Calculations on C at the O position neighboring Hf at the Al position (C(O)–Hf(Al)) in corundum (alumina) (charge +1, atom: O with 3 Al at 1.81 to 2.12 Å and 1 Hf at 1.97 Å, 2.0 Å from the defect) with r²SCAN ΔSCF (remark: such values missed their lab check) yield an O 1s BE shift vs. pristine crystal of 0.28 eV, an initial-state contribution to the O 1s core-level shift relative to the perfect crystal of 0.53 eV and a final-state relaxation contribution to the O 1s BE shift from the perfect-lattice value of -0.25 eV.
With HSE06 ΔSCF on r²SCAN geometries, we obtain for an O atom (neighbours Zn at 2.16 Å (which has 5 O), In at 2.27 Å (6 O), In at 2.28 Å (5 O), In at 2.28 Å (5 O), In at 2.34 Å (5 O); 2.38 Å from the defect) at an O vacancy holding one H (charge +1; as H on metal; the missing O was bonded to 3 In; nearest metals In at 2.0 Å, In at 2.3 Å, In at 2.4 Å, In at 3.1 Å and In at 3.2 Å) in indium zinc oxide (amorphous, 2 In per 1 Zn) (remark: not checked against measurements; a learned potential made the glass; the structure isn't a minimum in HSE06; without the cell's charged background, about 0.2 eV higher per unit of positive charge) an O 1s core-level shift (CLS) from the mean O binding energy in the pristine film of 0.38 eV.
With HSE06 ΔSCF, we obtain for an O atom (bonded to 3 Hf at 2.05 to 2.37 Å; 5.3 Å from the defect's centre; 2.5 Å into the amorphous HfO2 from the interface) at interstitial H (charge -1; 1.8 Å into the amorphous SiO2 from the interface) in a stack of amorphous SiO2 with an amorphous HfO2 overlayer (remark: atoms' shifts narrowly missed their lab check; one small model of the interface) an O 1s binding energy shift relative to the average inside the defect-free amorphous HfO2 of -0.03 eV.
Calculations on an O atom (neighbours Zn at 1.97 Å (which has 4 O), Zn at 2.08 Å (5 O), In at 2.17 Å (6 O), Zn at 2.37 Å (4 O); 2.57 Å from the defect) at interstitial H (charge -1; as H on metal; nearest metals Zn at 1.6 Å, In at 1.8 Å, Zn at 2.3 Å, Zn at 3.3 Å and In at 3.4 Å) in indium zinc oxide (amorphous, 1 In per 2 Zn) with r²SCAN ΔSCF (remark: not checked against measurements; a learned potential made the glass; usually not the lowest form at this charge; without the cell's charged background, about 0.2 eV higher per unit of positive charge) yield an O 1s core-level shift (CLS) from the mean O binding energy in the pristine film of -0.66 eV.
With HSE06 ΔSCF, we obtain for an O atom (bonded to 1 Si at 1.58 Å and 1 Hf at 2.07 Å with an angle of 97°; 4.7 Å from the defect's centre; 0.5 Å into the amorphous SiO2 from the interface) at an O vacancy (charge 0; 3.0 Å into the orthorhombic Hf0.5Zr0.5O2 from the interface) in a stack of orthorhombic Hf0.5Zr0.5O2(100)/amorphous SiO2 stack (remark: atoms' shifts narrowly missed their lab check; one small model of the interface; the alloy is an ordered stand-in; includes this model's interface dipole) an O 1s CLS referenced to the mean line inside the orthorhombic Hf0.5Zr0.5O2 without the defect of -0.18 eV.
Calculations on an O atom (bonded to 3 Al at 1.73 to 2.07 Å; 4.2 Å into the amorphous Al2O3 from the interface) in a stack of amorphous Al2O3 on amorphous In3GaZn2O8 with HSE06 ΔSCF (remark: atoms' shifts narrowly missed their lab check; one small model of the interface) yield an O 1s BE shift (reference: mean peak position inside the amorphous Al2O3 film) of -0.55 eV.
Calculations on an O atom (of a hydroxyl; neighbours Ga at 1.91 Å (which has 4 O), Ga at 2.03 Å (5 O); H at 1.005 Å; 1.0 Å from the defect) at interstitial H (charge -1; as a hydroxyl; nearest metals Ga at 2.5 Å, Ga at 2.5 Å, Ga at 2.6 Å, Ga at 2.6 Å and Ga at 2.9 Å) in indium gallium oxide (amorphous, 1 In per 5 Ga) with HSE06 ΔSCF on r²SCAN geometries (remark: a learned potential made the glass; metals trap two of the electrons, and in HSE06 such forms are almost never as stable as charge +1; includes a lasting rearrangement of the glass; without the cell's charged background, about 0.2 eV higher per unit of positive charge) yield an O 1s core-level shift (CLS) from the mean O binding energy in the pristine film of 1.20 eV.
Calculations on the mean line of the regular O atoms inside the amorphous SiO2 in a stack of a-SiO2/β-Ga2O3(001) with r²SCAN ΔSCF on HSE06 geometries (remark: one small model of the interface; includes this model's interface dipole) yield an O 1s XPS chemical shift from the mean line in the interior of the β-Ga2O3 layer of 0.89 eV.
With HSE06 ΔSCF, we obtain for an O atom (bonded to 2 Si at 1.61 to 1.70 Å with an angle of 161°; 1.7 Å from the defect's centre; at the Si0.5Ge0.5/SiO2 interface at the channel's lower face) at a Si dangling bond (backed by one Ge, one O and one Si) (charge -1; at the Si0.5Ge0.5/SiO2 interface at the channel's lower face) in a stack of HfO2/SiO2/Si0.5Ge0.5(001) (channel strained to Si) (remark: atoms' shifts narrowly missed their lab check; one small model of the interface; the alloy is an ordered stand-in) an O 1s core-level shift relative to the mean binding energy inside the defect-free amorphous SiO2 on the channel's upper face of -2.29 eV.
With r²SCAN ΔSCF on r²SCAN+rVV10 geometries, we obtain for an O atom (in OH; bonded to H, and to 3 La of the surface; donating an H bond to O) of reacted H2O2 (split into 2 × OH (on La)) on bare hexagonal La2O3(0001) surface (coverage 0.83 per nm²) (remark: its lab check passed, but had no case like this; the substrate's O line converged slowly; other products may be lower; a little less sure, as it converged slowly) a XPS chemical shift of O 1s from the substrate component of 1.99 eV and a final-state term of ΔEB(O 1s) relative to the substrate peak of 1.07 eV.
Calculations on an O atom (neighbours In at 2.08 Å (which has 5 O), In at 2.16 Å (6 O), In at 2.20 Å (4 O), In at 2.24 Å (5 O); 2.52 Å from the defect) at interstitial H (charge -1; as H on metal; nearest metals In at 1.9 Å, In at 2.0 Å, In at 2.9 Å, In at 3.3 Å and In at 3.4 Å) in a-In2O3 with HSE06 ΔSCF on r²SCAN geometries (remark: not checked against measurements; a learned potential made the glass; the structure isn't a minimum in HSE06; usually not the lowest form at this charge; without the cell's charged background, about 0.2 eV higher per unit of positive charge) yield an O 1s core-level shift (CLS) from the mean O binding energy in the pristine film of 0.14 eV.
With LAK ΔSCF on r²SCAN geometries, we obtain for the O atom (of those within 4 Å) whose 1s level changes most at an O vacancy holding one H (charge -1; with two electrons trapped on metals) in amorphous In-Ga-Zn oxide (In:Ga:Zn = 1:2:1) (remark: not checked against measurements; a learned potential made the glass; without the cell's charged background, about 0.2 eV higher per unit of positive charge; some sites may ionize in a larger cell; some sites aren't minima in HSE06; some sites include a lasting rearrangement of the glass; most sites are probably less stable than at charge +1) an average O 1s binding energy shift of 28 sites with respect to the O average in the defect-free film of -0.39 eV, a minimum ΔEB(O 1s) over 28 sites, referenced to the mean for O in the defect-free film of -1.30 eV, a highest of 28 site-resolved oxygen 1s binding-energy shifts, with the oxygen mean in the defect-free film taken as zero of 0.51 eV, an O 1s core-level shift (CLS) from the mean O 1s binding energy of the defect-free film, averaged over the 5 sites with 2 Ga and 1 Zn nearest neighbours of -0.43 eV, an O 1s core-level shift (CLS) from the mean O 1s binding energy of the defect-free film, averaged over the 5 sites with 1 In and 2 Ga nearest neighbours of -0.29 eV and an O 1s core-level shift (CLS) averaged over the 4 sites with 1 In, 1 Ga and 1 Zn as bonded neighbours, referenced to the mean O binding energy in the defect-free film of -0.51 eV.
Calculations on an O atom (neighbours Ga at 2.03 Å (which has 5 O), In at 2.08 Å (4 O), In at 2.14 Å (6 O); 2.39 Å from the defect) at an O vacancy (charge +2; the missing O was bonded to 4 In; nearest metals In at 2.2 Å, In at 2.4 Å, In at 2.6 Å, In at 2.7 Å and In at 3.5 Å) in indium gallium oxide (amorphous, 2 In per 1 Ga) with r²SCAN ΔSCF (remark: not checked against measurements; a learned potential made the glass; without the cell's charged background, about 0.2 eV higher per unit of positive charge) yield an O 1s core-level shift (CLS) from the mean O binding energy in the pristine film of -0.17 eV.
With HSE06 ΔSCF, we obtain for an O atom (bonded to 1 H at 0.97 Å and 3 Zr at 2.17 to 2.66 Å; bonded to the added H; 2.0 Å into the amorphous ZrO2 from the interface) at interstitial H (charge +1; 2.4 Å into the amorphous ZrO2 from the interface) in a stack of amorphous Al2O3 with an amorphous ZrO2 overlayer (remark: atoms' shifts narrowly missed their lab check; one small model of the interface) an O 1s binding energy shift relative to the average inside the defect-free amorphous ZrO2 of 1.48 eV.
Calculations on an O atom (bonded to 2 Si at 1.62 Å with an angle of 138°; 3.3 Å from the defect's centre; 0.3 Å into the amorphous HfO2 from the SiO2/HfO2 interface nearest the channel's lower face) at interstitial H (charge +1; 1.2 Å into the amorphous HfO2 from the SiO2/HfO2 interface nearest the channel's lower face) in a stack of HfO2 on Si(110) with an interfacial SiO2 layer with HSE06 ΔSCF (remark: atoms' shifts narrowly missed their lab check; one small model of the interface) yield an O 1s core-level shift relative to the same atom in the defect-free structure of 0.35 eV.
With r²SCAN ΔSCF on HSE06 geometries, we obtain for an O atom (bonded to 2 Si at 1.59 to 1.60 Å with an angle of 154°; 4.3 Å from the defect's centre; 1.4 Å into the amorphous SiO2 from the interface at the N face (000-1) of GaN) at an O vacancy (charge 0; 1.3 Å into the amorphous SiO2 from the interface at the N face (000-1) of GaN) in a stack of SiO2 on polar-face GaN (remark: atoms' shifts narrowly missed their lab check; one small model of the interface) an O 1s binding energy shift relative to the average inside the defect-free amorphous SiO2 of -0.44 eV.
Calculations on an O atom (bonded to C and Si) of intact adsorbed SiMe(OMe)3 on bare (111)-oriented copper surface (coverage 1.14 per nm²) with PBEsol ΔSCF on r²SCAN+rVV10 geometries (remark: not checked against measurements; the hole is probably overscreened in this small cell; a charge-transfer final state, so the main line may lie higher) yield a core-level O 1s binding-energy shift (relative to O bonded to C and Si in gaseous SiMe(OMe)3, after adding the adsorbate-free surface's work function) of 0.21 eV.
With HSE06 ΔSCF on r²SCAN geometries, we obtain for an O atom (of a hydroxyl; neighbours Ga at 1.87 Å (which has 4 O), Zn at 2.01 Å (4 O), Zn at 2.19 Å (5 O); H at 1.027 Å; 1.03 Å from the defect) at interstitial H (charge -1; as a hydroxyl; nearest metals Ga at 2.4 Å, Zn at 2.5 Å, Zn at 2.5 Å, Ga at 2.6 Å and Ga at 2.7 Å) in gallium zinc oxide (amorphous, 5 Ga per 1 Zn) (remark: a learned potential made the glass; metals trap two of the electrons; includes a lasting rearrangement of the glass; without the cell's charged background, about 0.2 eV higher per unit of positive charge) an O 1s core-level shift (CLS) from the mean O binding energy in the pristine film of 1.02 eV.
With r²SCAN ΔSCF, we obtain for an added O atom (bonded to 5 Ti at 2.08 to 2.24 Å; in the electrode's outer plane against the amorphous HfO2) at O on N's site (in the electrode's outer plane against the amorphous HfO2) in a stack of MIM capacitor with TiN(001) electrodes, amorphous HfO2 and amorphous SiO2 dielectrics and 1.7 added O per nm² (remark: atoms' shifts narrowly missed their lab check; one small model of the interface; the stack has a lower, rebuilt form; the shift's zero is unsure by a few tenths of an eV) an EB(O 1s) − ⟨EB⟩(O 1s in defect-free amorphous HfO2, 3–5.5 Å from the metal) of -0.60 eV.
With LAK ΔSCF on r²SCAN geometries, we obtain for an O atom (neighbours Ga at 1.81 Å (which has 4 O), Zn at 1.93 Å (4 O), Ga at 2.21 Å (5 O); 2.85 Å from the defect) at interstitial H (charge -1; as H on metal; nearest metals Zn at 1.6 Å, Zn at 1.7 Å, Ga at 2.7 Å, Zn at 3.0 Å and Ga at 3.5 Å) in gallium zinc oxide (amorphous, 1 Ga per 2 Zn) (remark: not checked against measurements; a learned potential made the glass; usually not the lowest form at this charge; includes a lasting rearrangement of the glass; without the cell's charged background, about 0.2 eV higher per unit of positive charge) an O 1s core-level shift (CLS) from the mean O binding energy in the pristine film of -0.87 eV.
With r²SCAN ΔSCF on HSE06 geometries, we obtain for an O atom (bonded to 2 Al at 1.74 to 1.76 Å with an angle of 112°; 3.4 Å from the defect's centre; 4.8 Å into the amorphous Al2O3 from the other interface) at an O vacancy (charge 0; 5.1 Å into the amorphous Al2O3 from the interface) in a stack of amorphous HfO2 on amorphous Al2O3 (remark: atoms' shifts narrowly missed their lab check; one small model of the interface) an O 1s binding energy shift relative to the average inside the defect-free amorphous Al2O3 of -0.51 eV.
Calculations on an O atom (bonded to 2 Si at 1.63 to 1.70 Å with an angle of 132°; 1.6 Å from the defect's centre; 0.7 Å into the amorphous Si3N4 from the interface) at a regular Si atom (as a self-trapping site) (charge -2; 1.0 Å into the amorphous Si3N4 from the interface) in a stack of SiO2 on Si3N4 with HSE06 ΔSCF (remark: atoms' shifts narrowly missed their lab check; one small model of the interface; a lower structure may be missing; includes this model's interface dipole) yield an O 1s binding energy shift relative to the average inside the defect-free amorphous SiO2 of -2.49 eV.
Calculations on an O atom (of a hydroxyl; neighbours In at 2.19 Å (which has 6 O), In at 2.22 Å (6 O); H at 0.974 Å; 0.97 Å from the defect) at interstitial H (charge -1; as a hydroxyl; nearest metals Zn at 2.6 Å, Zn at 2.6 Å, In at 2.7 Å, In at 2.7 Å and Zn at 3.0 Å) in amorphous In-Zn oxide (In:Zn = 1:1) with r²SCAN ΔSCF (remark: a learned potential made the glass; it may ionize in a larger cell; metals trap two of the electrons, and in HSE06 such forms are almost never as stable as charge +1; includes a lasting rearrangement of the glass; without the cell's charged background, about 0.2 eV higher per unit of positive charge) yield an O 1s core-level shift (CLS) from the mean O binding energy in the pristine film of 0.85 eV.
Calculations on an O atom (in Cl2MoO2; bonded to Mo) of reacted MoO2Cl2 (turned into BrCl2MoO2 (with Br from the slab, on Si)) on (2×1)-reconstructed Si(100) surface with each dimer atom capped by one Br (coverage 0.85 per nm²) with r²SCAN ΔSCF on r²SCAN+rVV10 geometries (remark: not checked against measurements; other products may be lower; less sure, as electrons probably drifted into a level that the hole pulls down) yield an O 1s binding energy shift relative to O bonded to Mo in gas-phase MoO2Cl2 of -1.88 eV and a screening contribution to the O 1s binding energy shift with respect to O bound to Mo in gaseous MoO2Cl2 of -2.52 eV.
Calculations on an O atom (bonded to H and C; donating an H bond to O) of intact adsorbed acetylacetone (enol) on bare diamond(100), with symmetric dimers (2×1) (coverage 0.99 per nm²) with HSE06 ΔSCF on r²SCAN+rVV10 geometries (remark: not checked against measurements; at best metastable, as a reacted form is lower) yield a ΔEB(O 1s) relative to O bonded to H and C in the free Hacac molecule of -1.28 eV.
Calculations on an O atom (neighbours Ga at 1.84 Å (which has 4 O), Ga at 1.86 Å (4 O), Zn at 2.01 Å (5 O)) in amorphous In-Ga-Zn oxide (In:Ga:Zn = 2:3:1) (defect-free, quenched sample 3) with r²SCAN ΔSCF (remark: not checked against measurements; a learned potential made the glass) yield an O 1s core-level shift (CLS) from the mean O binding energy in the pristine film of -0.03 eV.
With r²SCAN ΔSCF, we obtain for an O atom (neighbours Ga at 1.85 Å (which has 4 O), In at 2.15 Å (5 O), In at 2.22 Å (6 O), In at 2.23 Å (5 O); 1.47 Å from the defect) at an O vacancy (charge +2; the missing O was bonded to 3 In and 1 Ga; nearest metals In at 2.0 Å, In at 2.1 Å, Ga at 2.3 Å, In at 2.5 Å and Ga at 3.3 Å) in amorphous In-Ga oxide (In:Ga = 1:1) (remark: not checked against measurements; a learned potential made the glass; without the cell's charged background, about 0.2 eV higher per unit of positive charge) an O 1s core-level shift (CLS) from the mean O binding energy in the pristine film of 0.54 eV.
With r²SCAN ΔSCF, we obtain for an O atom (neighbours Zn at 1.95 Å (which has 5 O), Zn at 2.00 Å (4 O), In at 2.11 Å (5 O), In at 2.28 Å (5 O); 3.44 Å from the defect) at an O vacancy holding one H (charge -1; as H on metal; the missing O was bonded to 1 In and 3 Zn; nearest metals Zn at 1.9 Å, Zn at 2.0 Å, Zn at 2.1 Å, In at 2.2 Å and Zn at 3.1 Å) in indium zinc oxide (amorphous, 1 In per 3 Zn) (remark: not checked against measurements; a learned potential made the glass; it may ionize in a larger cell; metals trap two of the electrons, and in HSE06 such forms are almost never as stable as charge +1; without the cell's charged background, about 0.2 eV higher per unit of positive charge) an O 1s core-level shift (CLS) from the mean O binding energy in the pristine film of -0.40 eV.
Calculations on an O atom (bonded to 1 Al at 1.78 Å, 2 Mo at 2.02 to 2.15 Å and 1 La at 2.35 Å; bonded to the added La; 1.4 Å outside the electrode's outer plane) at La on Mo's site (0.6 Å outside the electrode's outer plane) in a stack of amorphous Al2O3 between Mo(110) electrodes with 6.2 more O per nm² with PBEsol ΔSCF on r²SCAN geometries (remark: atoms' shifts narrowly missed their lab check; one small model of the interface; the stack has a lower, rebuilt form; the shift's zero is unsure by a few tenths of an eV) yield an EB(O 1s) − ⟨EB⟩(O 1s in defect-free amorphous Al2O3, 3–5.5 Å from the metal) of -0.97 eV, an initial-state binding-energy shift ΔE_init of O 1s w.r.t. the site average in pristine a-Al2O3 at a distance of 3 to 5.5 Å from the metal of 0.34 eV and a final-state component of the O 1s CLS vs. the mean line in defect-free a-Al2O3 at 3–5.5 Å from the metal of -1.31 eV.
Calculations on an O atom (bonded to 1 Hf at 1.97 Å and 2 Mo at 1.98 to 2.08 Å; 3.0 Å from the defect's centre; 1.3 Å outside the electrode's outer plane) at interstitial O (3.8 Å into the monoclinic HfO2(010) from the electrode's outer plane) in a stack of monoclinic HfO2(010) between Mo(110) electrodes with 5.6 more O per nm² with PBEsol ΔSCF on r²SCAN geometries (remark: atoms' shifts narrowly missed their lab check; one small model of the interface; includes a wider rearrangement of the stack; atoms move off their sites; the shift's zero is unsure by a few tenths of an eV) yield an O 1s XPS chemical shift relative to the average binding energy 3–5.5 Å from the metal electrode in defect-free monoclinic HfO2(010) of -0.52 eV, an initial-state contribution to the O 1s core-level shift relative to the average line 3 to 5.5 Å from the metal in defect-free monoclinic HfO2(010) of 0.22 eV and a final-state (screening) component of the O 1s binding-energy shift with respect to the mean peak position 3–5.5 Å from the metal in monoclinic HfO2(010) without the defect of -0.74 eV.
With PBEsol ΔSCF on r²SCAN+rVV10 geometries, we obtain for an O atom (in C5H13O2Si; bonded to C and Si, and to W of the surface; one of 2 alike) of reacted Si(nPr)(OMe)3 (split into C5H13O2Si (on W) and CH3O (on W)) on bare (110)-oriented tungsten surface (coverage 0.67 per nm²) (remark: not checked against measurements; other products may be lower) a core-level O 1s binding-energy shift (relative to O bonded to C and Si in gaseous Si(nPr)(OMe)3, after adding the adsorbate-free surface's work function) of -0.41 eV.
With LAK ΔSCF on r²SCAN geometries, we obtain for an O atom (of a hydroxyl; neighbours Ga at 2.06 Å (which has 5 O), In at 2.12 Å (5 O); H at 0.993 Å; 0.99 Å from the defect) at interstitial H (charge -1; as a hydroxyl; nearest metals Ga at 2.4 Å, In at 2.4 Å, Ga at 2.5 Å, Zn at 2.6 Å and Ga at 2.7 Å) in amorphous In-Ga-Zn oxide (In:Ga:Zn = 1:4:1) (remark: a learned potential made the glass; metals trap two of the electrons, and in HSE06 such forms are almost never as stable as charge +1; without the cell's charged background, about 0.2 eV higher per unit of positive charge) an O 1s core-level shift (CLS) from the mean O binding energy in the pristine film of 0.63 eV.